PBEsol run on hydroxylated α-Al2O3(0001), with 15.3 bridging OH per nm², band of the bend of OH bonded to two Al (the highest in wavenumber of 4 such; 4 modes per cell) at the reacting site after the step O-H* + MoF6 → O-MoF5* + HF, 1.4 nm² cell (remark: such values missed their lab check in r2SCAN+rVV10; the product may have lower forms) finished: intensity-weighted centroid of the harmonic frequencies = 943 1/cm